DFT results

Compound  Space group  Case  Functional  Remark  Theoretical band gap [eV]
ordered Ga₀.₅Al₀.₅N  R3̄m, #166  +2% biaxial strain in the (0001) plane, other dimensions held  revPBE+D3  -  2.0
zinc-blende germanium carbide  -  -  GW (G₀W₀@PBE)  -  2.3
TaMo₂N₃  P3̄m1, #164  at 9 GPa  r2SCAN meta-GGA  -  0.0
iron phosphorus trisulfide  C2/m, #12  -1.2% biaxial strain in the (001) plane  HSE06 hybrid DFT  not the ground state; doubtful: the step to a band edge, which was taken from another method's bands, may not hold here  2.7